Calculated properties

Hf$_3$Co$_3$GeSi$_2$ in P$\bar{6}$, constrained to the Ti$_3$Co$_3$GeSi$_2$ lattice
functional: r2SCAN meta-GGA
D(E) averaged from about 0.2 eV below to about 0.2 eV above E$_F$: 0.550 states/eV per atom

NdRu2AsP in I4mm, on the lattice of LaRu2AsP
functional: r2SCAN meta-GGA
D(E) averaged from about 0.2 eV below to about 0.2 eV above E$_F$: 0.930 states/eV per atom
spin polarization near E$_F$: 51.10 %
largest local spin magnetic moment μ$_{spin}$: 2.978 Bohr magnetons

In$_2$GaAs$_3$ in I4/mmm
functional: rev-vdW-DF2
D(E) averaged from about 0.2 eV below to about 0.2 eV above E$_F$: 0.548 states/eV per atom

Rh5InAl4 in P4/mmm
functional: r2SCAN meta-GGA
D(E) averaged from about 0.2 eV below to about 0.2 eV above E$_F$: 0.263 states/eV per atom
G$_{Hill}$: 101.0 GPa
E$_{VRH}$: 259.4 GPa
elastic stiffness coefficient c$_{11}$: 356.2 GPa
elastic stiffness coefficient c$_{12}$: 108.8 GPa
elastic stiffness coefficient c$_{13}$: 146.1 GPa

BaAg$_2$Al in Cmcm
functional: DFT-LDA
D(E) averaged from about 0.2 eV below to about 0.2 eV above E$_F$: 0.634 states/eV per atom

1T-hafnium ditelluride in P$\bar{3}$m1, -0.8% strain applied along the [11$\bar{2}$0] axis
functional: r2SCAN+rVV10
D(E) averaged from about 0.2 eV below to about 0.2 eV above E$_F$: 0.177 states/eV per atom
average Fermi velocity: 3.872 10⁵ m/s

cubic Laves phase YCo$_2$, (111) biaxial strain, ε = +0.8%
functional: DFT (PBEsol)
D(E) averaged from about 0.2 eV below to about 0.2 eV above E$_F$: 1.313 states/eV per atom
spin polarization near E$_F$: -46.60 %
largest local spin magnetic moment μ$_{spin}$: 1.067 Bohr magnetons
strain energy: 0.826 meV/atom
average in-plane stress (tensile positive): 1.241 GPa

AlGa4Sb3As2 in R3m
functional: r2SCAN meta-GGA
D(E) averaged from about 0.2 eV below to about 0.2 eV above E$_F$: 0.025 states/eV per atom

Hf$_2$Ti$_2$Al$_3$ in P6/mmm, uniaxial ε_[1$\bar{1}$00] = +3%, ε$_⊥$ = 0
functional: WC
D(E) averaged from about 0.2 eV below to about 0.2 eV above E$_F$: 0.514 states/eV per atom

LaAgZn$_2$ in Fm$\bar{3}$m, constrained to the ZrAgZn$_2$ lattice
functional: DFT (PBEsol)
D(E) averaged from about 0.2 eV below to about 0.2 eV above E$_F$: 0.268 states/eV per atom
average Fermi velocity: 5.861 10⁵ m/s

Lu3NiAl3Ge2 in P-62m, on the lattice of Y3NiAl3Ge2
functional: r2SCAN-L
D(E) averaged from about 0.2 eV below to about 0.2 eV above E$_F$: 0.466 states/eV per atom

Cu$_4$Ge in P4/nbm
functional: PBEsol+SOC
remark: doubtful: it relaxed to a cell whose proportions differ from the given one's by over 8%
D(E) averaged from about 0.2 eV below to about 0.2 eV above E$_F$: 0.254 states/eV per atom

Bi3Sb2Te2 in C2/m
functional: DFT-LDA
D(E) averaged from about 0.2 eV below to about 0.2 eV above E$_F$: 0.306 states/eV per atom

hcp gadolinium in P6$_3$/mmc
functional: r2SCAN+SOC
D(E) averaged from about 0.2 eV below to about 0.2 eV above E$_F$: 0.623 states/eV per atom
largest local spin magnetic moment μ$_{spin}$: 7.074 Bohr magnetons
largest single-atom μ$_{orb}$ (magnitude): 0.025 Bohr magnetons
experimental value: ordered moment = 6.44 μB (single crystal, for Gd, local 4f moment by spin density integration, below saturation at unstated measurement temperature, excludes conduction electron polarization, polarized neutron diffraction)

Nb$_2$TiN$_3$ in Immm, (100) biaxial strain, ε = -3%
functional: DFT (PBEsol)
D(E) averaged from about 0.2 eV below to about 0.2 eV above E$_F$: 0.439 states/eV per atom
strain energy: 36.53 meV/atom
average in-plane stress (tensile positive): -19.75 GPa

NiV$_2$Se$_6$ in C2/m, constrained to the NiNb$_2$Se$_6$ lattice
functional: HISS
D(E) averaged from about 0.2 eV below to about 0.2 eV above E$_F$: 0.080 states/eV per atom

h-ZrRuP in P-62m, -0.5% biaxial strain in the (11-20) plane
functional: DFT-LDA
remark: doubtful: the average over energy may be far from the value at the Fermi level itself, and can even change the other way
D(E) averaged from about 0.2 eV below to about 0.2 eV above E$_F$: 0.641 states/eV per atom

L12 TaRh3 in Pm-3m
functional: HSE06 hybrid DFT
D(E) averaged from about 0.2 eV below to about 0.2 eV above E$_F$: 0.316 states/eV per atom
average Fermi velocity: 7.688 10⁵ m/s

ThBi in R$\bar{3}$m, +2% strain applied along the [0001] axis
functional: HSEsol
D(E) averaged from about 0.2 eV below to about 0.2 eV above E$_F$: 0.739 states/eV per atom
average Fermi velocity: 7.589 10⁵ m/s

GdScP2 in R-3m
functional: PBEsol+SOC
D(E) averaged from about 0.2 eV below to about 0.2 eV above E$_F$: 0.134 states/eV per atom
largest local spin magnetic moment μ$_{spin}$: 6.746 Bohr magnetons
largest single-atom μ$_{orb}$ (magnitude): 0.026 Bohr magnetons

NaLaTa$_2$O$_6$ in Fm$\bar{3}$m
functional: r2SCAN+rVV10
D(E) averaged from about 0.2 eV below to about 0.2 eV above E$_F$: 0.283 states/eV per atom

SrYMg$_4$Pt$_2$ in Amm2
functional: r2SCAN+SOC
D(E) averaged from about 0.2 eV below to about 0.2 eV above E$_F$: 0.540 states/eV per atom

Ni$_3$Te$_2$ in Cmcm
functional: vdW-DF3-opt2
D(E) averaged from about 0.2 eV below to about 0.2 eV above E$_F$: 0.691 states/eV per atom

Ca6Zn2N in Fm-3m, on the lattice of Ca6Mg2N
functional: DFT (PBEsol)
remark: doubtful
D(E) averaged from about 0.2 eV below to about 0.2 eV above E$_F$: 0.851 states/eV per atom